Task: estimate the r2SCAN result for InRhEr4 in F-43m.
Answer: interband ε2 at 3 eV 13 and interband ε2 at 5 eV 7.9